Computed values

ordered ZrIn₀.₅Al₀.₅ (space group P4/mmm) | TASK | average DOS within approximately ±0.2 eV of the Fermi level: 0.574 states/eV per atom | Fermi velocity averaged over the Fermi surface: 4.764 10⁵ m/s
CaSc₂Pd₂ (space group P4/mbm), (100)-oriented surface, 11.7 Å slab | optPBE-vdW (remark: doubtful) | average DOS within approximately ±0.2 eV of the Fermi level: 0.952 states/eV per atom
MoPtNi₂ (space group I4̄m2), (100)-oriented surface, 5.4 Å slab | r²SCAN | average DOS within approximately ±0.2 eV of the Fermi level: 1.103 states/eV per atom
PdFeOTe (space group P4/nmm), (101)-oriented surface, 10.5 Å slab | HSE (remark: doubtful: the cells may differ in a second way, such as a distortion that only some of them made, so their differences needn't come from the stated change) | average DOS within approximately ±0.2 eV of the Fermi level: 0.217 states/eV per atom | degree of spin polarisation around EF: 6.25 % | largest atomic spin magnetic moment: 3.734 μB
Hf₂Ge (space group I4/mcm), (101)-oriented surface, 6.1 Å slab | MS-B86bl | average DOS within approximately ±0.2 eV of the Fermi level: 0.897 states/eV per atom
Ti₄C₂SbP (space group P6̄m2), (112̄0)-oriented surface, 7.9 Å slab | r2SCAN+SOC | average DOS within approximately ±0.2 eV of the Fermi level: 0.426 states/eV per atom
PdNb₂S₆ (space group C2/m) | optB88-vdW | average DOS within approximately ±0.2 eV of the Fermi level: 0.165 states/eV per atom
RuRh₃Co₂ (space group P3m1), (112̄0)-oriented surface, 6.6 Å slab | HSE | average DOS within approximately ±0.2 eV of the Fermi level: 0.455 states/eV per atom | degree of spin polarisation around EF: -28.18 % | largest atomic spin magnetic moment: 2.256 μB
La₃CoBi (space group I4/mcm), (100)-oriented surface, 7.4 Å slab | WC (remark: doubtful) | average DOS within approximately ±0.2 eV of the Fermi level: 0.780 states/eV per atom
Ru4NiSi5 (space group C2/m) | HISS | average DOS within approximately ±0.2 eV of the Fermi level: 0.350 states/eV per atom
La₂ZnIn (space group P4/mmm), (110)-oriented surface, 8.0 Å slab | HSE12 | average DOS within approximately ±0.2 eV of the Fermi level: 0.723 states/eV per atom
ordered Ta₀.₅Nb₀.₅W₃ (space group Imm2), (010)-oriented surface, 4.5 Å slab | HSE | average DOS within approximately ±0.2 eV of the Fermi level: 0.792 states/eV per atom
Mg8Pd2Sn3 (space group Cmmm), (100) surface, 4.3 Å film | r²SCAN | average DOS within approximately ±0.2 eV of the Fermi level: 0.304 states/eV per atom
TiAgCuAl (space group P4mm) | GGA-PBEsol | average DOS within approximately ±0.2 eV of the Fermi level: 0.695 states/eV per atom | Fermi velocity averaged over the Fermi surface: 3.616 10⁵ m/s
Ni₂GaSi (space group P4/mmm), (110)-oriented surface, 5.9 Å slab | GGA-PBEsol | average DOS within approximately ±0.2 eV of the Fermi level: 0.453 states/eV per atom
Ag (space group Fm-3m) | PBEsol+D3(BJ) | average DOS within approximately ±0.2 eV of the Fermi level: 0.271 states/eV per atom | Fermi velocity averaged over the Fermi surface: 13.97 10⁵ m/s
Ca₂PtPd (space group Fm3̄m), (110)-oriented surface, 9.7 Å slab | r²SCAN (remark: doubtful) | average DOS within approximately ±0.2 eV of the Fermi level: 0.318 states/eV per atom
Co₄Pd₃ (space group Immm), (100)-oriented surface, 3.9 Å slab | GGA-PBEsol | average DOS within approximately ±0.2 eV of the Fermi level: 1.029 states/eV per atom | degree of spin polarisation around EF: -61.55 % | largest atomic spin magnetic moment: 2.021 μB
W₃Si₄ (space group I4/mmm) | v2-sregTM | average DOS within approximately ±0.2 eV of the Fermi level: 0.172 states/eV per atom
Mg4GaSn, (101) film, about 11 Å thick ({111} on the underlying cubic axes), with Cd for the outermost Mg | MS1 (remark: doubtful) | average DOS within approximately ±0.2 eV of the Fermi level: 0.408 states/eV per atom
Pt₂PdTe₆ (space group P3̄1m) | TM | average DOS within approximately ±0.2 eV of the Fermi level: 0.369 states/eV per atom
MgHfBi (space group P4/nmm), (100) surface, 4.3 Å film | HISS+SOC | average DOS within approximately ±0.2 eV of the Fermi level: 0.776 states/eV per atom
Rh₃Pd (space group P4/mmm) | r2SCAN+SOC | average DOS within approximately ±0.2 eV of the Fermi level: 1.433 states/eV per atom | Fermi velocity averaged over the Fermi surface: 3.590 10⁵ m/s
HfV₂P (space group Cmcm) | HISS | average DOS within approximately ±0.2 eV of the Fermi level: 0.329 states/eV per atom
Hf₂Zr₂CN (space group Cmmm), (100)-oriented surface, 11.3 Å slab | GAM | average DOS within approximately ±0.2 eV of the Fermi level: 0.703 states/eV per atom
Zr₂NbBi (space group P4/mmm), (110)-oriented surface, 15.5 Å slab | r²SCAN | average DOS within approximately ±0.2 eV of the Fermi level: 0.727 states/eV per atom
ScGe₃ (space group Cmcm), (001)-oriented surface, 9.5 Å slab | HSE | average DOS within approximately ±0.2 eV of the Fermi level: 0.377 states/eV per atom
Zr₅Ru (space group P4/mmm), (110)-oriented surface, 6.9 Å slab | r²SCAN | average DOS within approximately ±0.2 eV of the Fermi level: 1.162 states/eV per atom
Pt₃Ni (space group I4/mmm) | HSE (remark: doubtful: the cells may be in different spin or electronic states, so their differences needn't come from the stated change) | average DOS within approximately ±0.2 eV of the Fermi level: 0.509 states/eV per atom | degree of spin polarisation around EF: -35.79 % | largest atomic spin magnetic moment: 1.045 μB
Pd₄Ag₃ (space group I4/mmm), (001)-oriented surface, 14.0 Å slab | r2SCAN+D3(BJ)-ATM | average DOS within approximately ±0.2 eV of the Fermi level: 0.773 states/eV per atom
Ca₃AgIn₂ (space group P4/mmm), (110)-oriented surface, 10.5 Å slab | r2SCAN+SOC (remark: doubtful) | average DOS within approximately ±0.2 eV of the Fermi level: 0.447 states/eV per atom
Cu₂Al₅ (space group I4/mmm) | HSEsol | average DOS within approximately ±0.2 eV of the Fermi level: 0.316 states/eV per atom